First-principles data

Within DFT (PBE), Fe (Fm$\bar{3}$m, No. 225) (remark: doubtful) is found to have a DOS within ~0.2 eV of E$_F$ of 1.610 states/eV per atom and an average band velocity magnitude at E$_F$ of 3.766 10⁵ m/s.
NbWAl$_6$ (P4/mmm, No. 123) (at 12 GPa) was studied in PET-OMat-S (machine-learned potential) (remark: without LO-TO splitting), where its highest-frequency Γ mode without LO–TO splitting equals 418 1/cm.
TaSbO$_5$ (I4mm, No. 107) (at 10 GPa) was studied in GLLB-SC, where its calculated bandgap equals 4.93 eV.
Within GLLB-SC, CaMgNH (I41md) (remark: doubtful) is found to have a m$_h$* (harmonic average over directions) of 1.225 m_0.